First-principles data

formula; space group; theory; remark; electron effective mass [m_e]
Cd₅ZnTe₄Se₂; #8; DFT-r2SCAN; -; 0.10
Zn₃SSeTe; #44; MVS; -; 0.21
BiSbV₂O₈; #3; r2SCAN+D3(BJ)-ATM; -; 1.30
AsSBr; #11; PBEsol+D3(BJ); -; 0.25
AlIn2GaS2Se4; P1; TASK; -; 0.29
Sr₃OS₂; #164; DFT-r2SCAN; -; 0.45
LiFeF6; R-3; DFT-PBEsol; doubtful; 4.55
ZrHgSe₂ (zirconium mercury selenide); #160; DFT-r2SCAN; -; 0.41